Calculated properties

crystal	system	theory	remark	result
β-Si3N4(0001) with 6.0 NH2 and 6.0 NH per nm²	reaction N-GaEt2* + N2H4 → N-GaEt(NHNH2)* + C2H6 (co-reactant's ligand exchange; following N-H* + GaEt3 → N-GaEt2* + C2H6; the grafted Ga is bonded to one N and one NH2 of the surface), 1.50 nm² cell	transition-state theory on r²SCAN+rVV10	this method missed its lab check on barriers	lg(k/s⁻¹) for passage over the barrier from the adsorbed state at 100 °C -8.1; lg(k/s⁻¹) for passage over the barrier from the adsorbed state at 200 °C -3.6; lg(k/s⁻¹) for passage over the barrier from the adsorbed state at 300 °C -0.6; lg(k/s⁻¹) for passage over the barrier from the adsorbed state at 400 °C 1.5
OH-terminated α-cristobalite SiO2(101), 4.9 single SiOH/nm²	reaction O-V(NMe2)3* + H2O + H2O → O-V(NMe2)2(OH)* + HNMe2 + H2O (co-reactant's ligand exchange; following O-H* + V(NMe2)4 → O-V(NMe2)3* + HNMe2; the grafted V is bonded to one O of the surface), cell cross-section 1.63 nm² parallel to the surface	transition-state theory on r²SCAN+rVV10	this method missed its lab check on barriers; the products lie above the transition state; the reference surface isn't in its lowest form; the reference surface relaxed to a lower form	common logarithm of the rate constant in s⁻¹ for the adsorbed reactant to cross the barrier at 100 °C 8.6; common logarithm of the rate constant in s⁻¹ for the adsorbed reactant to cross the barrier at 200 °C 8.8; common logarithm of the rate constant in s⁻¹ for the adsorbed reactant to cross the barrier at 300 °C 8.9; common logarithm of the rate constant in s⁻¹ for the adsorbed reactant to cross the barrier at 400 °C 8.9
otherwise clean Ge(111)-(2×2) with adatoms	reaction F* + H* → HF(g) (recombinative desorption) at an adatom and the nearest rest atom (Ge-F and Ge-H), cell cross-section 1.66 nm² parallel to the surface	transition-state theory on HSE06-D3(BJ)//r²SCAN+rVV10	r2SCAN+rVV10 missed its lab check on barriers	lg(k/s⁻¹) at 300 °C 0.9; lg(k/s⁻¹) at 400 °C 2.8; lg(k/s⁻¹) at 500 °C 4.1
hydroxylated Al2O3(0001) of the α phase, with 15.3 bridging OH groups per nm²	reaction O-TaCl4* + H2O → O-TaCl3(OH)* + HCl (co-reactant's ligand exchange; following O-H* + TaCl5 → O-TaCl4* + HCl; the grafted Ta is bonded to one O and two OH of the surface), calculated in a cell of 1.37 square nanometers	transition-state theory on rev-vdW-DF2//r²SCAN+rVV10	r2SCAN+rVV10 missed its lab check on barriers; a higher saddle may lie on the way; a lower path may exist	lg(k/s⁻¹) for passage over the barrier from the adsorbed state at 300 °C 4.0; lg(k/s⁻¹) for passage over the barrier from the adsorbed state at 400 °C 5.1
Si(100)-(2×1):H (one H per dimer atom)	reaction Si-H* + Al(OMe)3 → Si-Al(OMe)2* + MeOH (ligand exchange on a hydrogen-ended surface), calculated in a cell of 1.18 square nanometers	transition-state theory on rev-vdW-DF2//r²SCAN+rVV10	not checked against measurements; the products lie above the transition state	lg(k/s⁻¹) for passage over the barrier from the adsorbed state at 100 °C 2.2; lg(k/s⁻¹) for passage over the barrier from the adsorbed state at 200 °C 4.5; lg(k/s⁻¹) for passage over the barrier from the adsorbed state at 300 °C 6.0; lg(k/s⁻¹) for passage over the barrier from the adsorbed state at 400 °C 7.1
clean AlN(10-10) surface	reaction AlCl3(g) → AlCl2* + Cl* (dissociative adsorption; AlCl2 goes to the N atom and Cl to the Al atom) at two top atoms that face each other across a trough (bare Al and bare N), calculated in a cell of 1.23 square nanometers	transition-state theory on HSE06-D3(BJ)//r²SCAN+rVV10	r2SCAN+rVV10 missed its lab check on barriers	lg(k/s⁻¹) for passage over the barrier from the adsorbed state at 1100 °C 11.9; lg(k/s⁻¹) for passage over the barrier from the adsorbed state at 1350 °C 12.1; lg(k/s⁻¹) for passage over the barrier from the adsorbed state at 1600 °C 12.2
otherwise bare Si(001)-2×1 surface with rebonded SB-type steps	reaction Cl* + H* → HCl(g) (recombinative desorption) at the two atoms of the upper terrace's last dimer (Ge-Cl and Ge-H), cell cross-section 4.73 nm² parallel to the surface	transition-state theory on RPBE//r²SCAN+rVV10	r2SCAN+rVV10 missed its lab check on barriers; a structure isn't fully relaxed; the saddle may be that of another motion; the steps were kept buckled, though a level form with spins is lower in some methods	lg(k/s⁻¹) at 400 °C 3.2; lg(k/s⁻¹) at 600 °C 5.9; lg(k/s⁻¹) at 800 °C 7.5; lg(k/s⁻¹) at 1000 °C 8.6